Computed values

Calculations on InGaAl2O6 (Cm, No. 8) with HSE06@PBE yield a computed band gap of 4.48 eV.

With DFT (PBEsol), we obtain for BaSrRuO4(100) surface (I4mm, No. 107) (3.9 Å film) a surface energy of 0.85 J/m².

With DFT (PBE), we obtain for a (001)-oriented surface of karrooite (MgTi2O5) (Cmcm, No. 63) (15.0 Å film) an ionization potential of 6.14 eV.

With DFT (PBEsol), we obtain for TiNbGe2Si2 (C2, No. 5) a volume of 14.9 Å³ per atom.

With DFT (PBE), we obtain for HfVO4(010) surface (Cmmm, No. 65) (6.7 Å film) a work function of 5.12 eV.

Calculations on hexagonal diamond Si(0001) surface (15.9 Å film, hydrogen-capped) with HSE06@PBE yield a computed smallest direct gap of 1.847 eV. As measured, bulk Si (phase not stated) has a smallest direct gap of 3.4 eV (4.2 K, at the Γ point).

With DFT-LDA, we obtain for a (11-20) film of Ga2AsSb (about 8 Å thick ({110} on the underlying cubic axes), with P for the outermost As) an ionization potential of 5.02 eV.

Calculations on HfMoN2(11-20) surface (P-6m2, No. 187) (7.2 Å film) with r2SCAN meta-GGA yield a mean distance to the nearest neighbour of 2.066 Å, a distance between the film's outermost nuclei of 6.176 Å and a shortest distance between two atoms of 1.997 Å.

Calculations on HfGa(11-20) surface (P-6m2, No. 187) (9.4 Å film) with r2SCAN meta-GGA (remark: doubtful: it includes the strain energy of another functional's geometry) yield a surface energy of 1.39 J/m².

With optB88-vdW, we obtain for WMoSeTe3 (P3m1, No. 156) a computed widest gap near the Fermi level of 0.400 eV and a computed gap between filled and empty levels of 0.400 eV.

With optB88-vdW, we obtain for substitutional Pt (Pt_Pd) in fcc Pd (1 in 27) (remark: doubtful) a density of states within about 0.4 eV of the Fermi level of 1.558 states/eV per atom.

Calculations on Ru2N(11-20) surface (R-3m, No. 166) (5.5 Å film) with DFT (PBE) yield a surface energy of 0.78 J/m².

Calculations on Ga2NAs (P-4m2, No. 115) with DFT (PBEsol) yield a lattice constant a of 3.591 Å, a lattice constant c of 5.090 Å, a density of 5.779 g/cm³, a mean distance to the nearest neighbour of 2.133 Å and a mean distance from Ga to its 2 nearest neighbours of 2.055 Å.

Calculations on Ge at the Al position (Ge_Al) (next to 6 Al and 6 Ta) in Ta3Al5 (P4/mmm, No. 123) (1 in 20) with DFT (PBE) yield a lattice constant a of 3.976 Å, a lattice constant c of 8.313 Å, a mean distance from the doped site to its 12 nearest neighbours of 2.864 Å and a change in volume per atom of -0.015 %.

Calculations on Nb substituting for Ge in Cu2FeGeS4 (I-42m) (1 in 4) with DFT (PBE) (remark: not the ground state) yield a lattice constant a of 5.335 Å, a lattice constant c of 10.61 Å, a mean distance from the doped site to its 4 nearest neighbours of 2.346 Å and a change in volume per atom of 0.465 %.

Calculations on In substituting for Ga in B2 NiGa (Pm-3m) (1 in 16) with DFT (PBE) yield a density of states within about 0.4 eV of the Fermi level of 0.473 states/eV per atom.

Calculations on Bi substituting for Ca in CaZn2Sb2 (P-3m1) (1 in 6) with PET-OMAD-S (machine-learned potential) yield a substitution energy of 2.76 eV.

Calculations on α-cristobalite SiO2(100) surface (P4_32_12, No. 96) (5.0 Å film) with BKS (force field) yield a surface energy of 1.91 J/m². In experiments on SiO2 (amorphous), the mean surface energy is 0.26 J/m² (296 K, total surface energy, anhydrous, heat of solution).

With DFT (PBEsol), we obtain for γ-SnF2(001) surface (P4_12_12, No. 92) (6.1 Å film) an ionization potential of 5.81 eV.

With r2SCAN meta-GGA, we obtain for Hf substituting for Nb in TiNbRu4Al2 (R-3m) (1 in 4) (remark: doubtful) a density of states within about 0.4 eV of the Fermi level of 0.534 states/eV per atom.

With DFT (PBEsol), we obtain for the (010) surface of Ge4S2SeTe (Cm) (4.0 Å film) a surface energy of 0.25 J/m².

Calculations on In substituting for Ga in GaBP2 (R3m) (1 in 7) with DFT-LDA yield a lattice constant a of 3.507 Å, a lattice constant c of 17.63 Å, a mean distance from the doped site to its 4 nearest neighbours of 2.396 Å and a change in volume per atom of 2.014 %.

Calculations on Co2Cu(001) surface (P2/m, No. 10) (18.2 Å film) with MEAM (force field) yield a surface energy of 1.51 J/m².

With DFT (PBEsol), we obtain for a neutral O vacancy (site 1 of 4) in LuScSi2O7 (C2) (33-atom cell) a largest shift of a host atom of 0.464 Å.